Crystal  Case  Method  Remark  ΔE<sub>seg</sub>, 5th → 2nd atomic layer (< 0 if favourable) [eV]
(110) diamond surface with H coverage  neutral S atom on C's site, lateral cell area of 1.07 nm²  r2SCAN+rVV10  this method missed its lab check; a carrier lies partly on the slab's underside; its electronic state is in doubt; the dopant has lost some of that site's bonds; the reference's carrier lies at the surface, so it depends on that one's depth  -2.31